| crystal | symmetry | system | functional | remark | result |
|---|---|---|---|---|---|
| WIr₂Al | P4/mmm | - | DFT-PBEsol | - | average DOS within approximately ±0.4 eV of the Fermi level 0.299 states/eV per atom; G_Hill 180.0 GPa; VRH-averaged elastic modulus E 449.8 GPa; second-order elastic constant C11 602.3 GPa; second-order elastic constant C12 128.9 GPa; second-order elastic constant C13 199.6 GPa |
| Fe₄PtPd₂Ni₃ | P4mm | - | DFT-PBEsol | without LO-TO splitting | maximum zone-center phonon frequency (no LO-TO splitting) 283 cm^-1 |
| YPd₃Al₂ | P6₃/mmc | - | DFT-r2SCAN | - | lattice parameter a 4.332 Å; c 12.67 Å |
| Sr₂Ir₃AuGa₄ | C222 | Ge atom occupying a Ga lattice site (site 1 of 3), on 1 of 12 sublattice sites | BEEF-vdW | doubtful: it includes the strain energy of another functional's geometry | ΔE_sub 0.06 eV |
| Ac₂O₃ | P-3m1 | S atom occupying an O lattice site (6-fold site), on 1 of 27 sublattice sites | MS1 | doubtful: it includes the strain energy of another functional's geometry | ΔE_sub 2.11 eV |
| IrCoCu₂Al₆ | P3m1 | - | DFT-HSE06 | - | average DOS within approximately ±0.4 eV of the Fermi level 0.201 states/eV per atom |
| BaLaTe₂ | R3m | Eu atom occupying a Ba lattice site, on 1 of 7 sublattice sites | DFT-PBEsol | - | ΔE_sub 0.34 eV |
| TiMoGe₄(110) surface | F222 | 8.5 Å thick | DFT-HSE06 | - | conduction band minimum below the vacuum level 4.10 eV |
| SnZrNb₂S₈ | P3m1 | Al atom occupying a Sn lattice site, on 1 of 4 sublattice sites | vdW-DF2 | doubtful: it includes the strain energy of another functional's geometry | ΔE_sub -1.67 eV |
| RbK₂PtO₄(100) surface | I-4m2 | 6.3 Å thick | r2SCAN+D3(BJ)-ATM | doubtful: it includes the strain energy of another functional's geometry | surface formation energy 0.59 J m⁻² |
| VNbCSn | P-6m2 | (11-20) surface, 7.9 Å film | r2SCAN+D3(BJ)-ATM | - | work function 3.98 eV |
| BiSbSeTe₂ | R3m | two-dimensional structure, 2L | rSCAN | - | harmonic average of the effective mass of holes over crystal directions 0.704 m0 |